GGA-PBEsol run on cubic HfMn2V [#225] finished: C12 = 109.8 GPa, C44 = 50.03 GPa, largest on-site spin moment = 0.483 μ_B, ν (Hill average) = 0.332, polycrystalline longitudinal elastic wave velocity v_l = 5.323 km s⁻¹, speed of sound (shear waves, polycrystal) = 2.667 km s⁻¹
MACE-MPA-0 (machine-learned potential) run on monoclinic Ge4Ni2PtRu [#6] finished: Voigt–Reuss–Hill shear modulus = 51.03 GPa, Hill-averaged Young's modulus = 136.1 GPa, ν (Hill average) = 0.333, polycrystalline longitudinal elastic wave velocity v_l = 4.584 km s⁻¹, speed of sound (shear waves, polycrystal) = 2.292 km s⁻¹, θ_D from the mean sound velocity = 310.1 K
GGA-PBE run on Al4AsPS3 [P-6m2] finished: unit-cell parameter a = 7.569 Å, unit cell dimension c = 3.572 Å, volumetric mass density = 2.904 g/cm³, mean nearest-neighbour (NN) spacing = 2.430 Å
HSE03 run on infinite-layer FeO2Sr [#123], spins ferromagnetic finished: computed band-gap energy = 0.00 eV